| Crystal | System | Theory | Remark | Result |
|---|---|---|---|---|
| clean Si(100)-p(2×2) with buckled dimers | one impact of a neutral 25 eV H atom, at normal incidence, aiming point 0.1 Å from the highest Si atom, line of incidence 0.10 Å from surface Si and 1.82 Å from Si at a depth of 1.4 Å, substrate at 0 K | r²SCAN molecular dynamics | the pseudopotentials make the closest collision's repulsion too low; one trajectory, not a mean | kinetic energy of the atoms that stay (at the run's end, after 113 fs) 1.59 eV; gain in potential energy (at the run's end, after 113 fs) 1.93 eV; energy carried off by the damping that stands for the surrounding solid (at the run's end, after 113 fs) 0.04 eV |
| clean (100) surface of tungsten | one impact of a neutral 8 eV He atom, incident along the normal, on a line that passes 1.86 Å from W at the top and 1.99 Å from W at the top, slab at 0 K | r²SCAN molecular dynamics | one trajectory, not a mean | kinetic energy of the atoms that stay (at the run's end, after 127 fs) 0.68 eV; gain in potential energy (at the run's end, after 127 fs) 0.39 eV; energy carried off by the damping that stands for the surrounding solid (at the run's end, after 127 fs) 0.06 eV |
| clean (111) surface of platinum | one impact of a neutral 14.3 eV Xe atom, 45° off normal, 0 K slab, initial line of flight 0.89 and 1.11 Å from two outermost-layer Pt atoms | r²SCAN molecular dynamics | one trajectory, not a mean | kinetic energy of the atoms that stay (at the run's end, after 309 fs) 2.86 eV; gain in potential energy (at the run's end, after 309 fs) 3.03 eV; energy carried off by the damping that stands for the surrounding solid (at the run's end, after 309 fs) 2.00 eV |
| bare m-HfO2(-111) surface | one impact of a neutral 5 eV Cl atom, incident along the normal, aimed at a point 0.1 Å from the highest Hf atom, on a line that passes 1.69 Å from O at the top and 0.10 Å from Hf 0.9 Å below the top, slab at 0 K | r²SCAN molecular dynamics | one trajectory, not a mean | kinetic energy of the atoms that stay (at the run's end, after 184 fs) 1.54 eV; gain in potential energy (at the run's end, after 184 fs) 2.07 eV; energy carried off by the damping that stands for the surrounding solid (at the run's end, after 184 fs) 0.15 eV |
| C(0001) (graphite) | one impact of a neutral 56 eV Ar atom, incident along the normal, aimed at a point 0.1 Å from the middle of the widest gap between the top atoms, on a line that passes 1.32 Å from C at the top and 1.36 Å from C at the top, slab at 0 K | r²SCAN molecular dynamics | the total energy wasn't well conserved; the whole top sheet rose, which only so small a cell allows; one trajectory, not a mean | kinetic energy of the atoms that stay (at the run's end, after 702 fs) 12.47 eV; gain in potential energy (at the run's end, after 702 fs) 18.69 eV; energy carried off by the damping that stands for the surrounding solid (at the run's end, after 702 fs) 19.16 eV |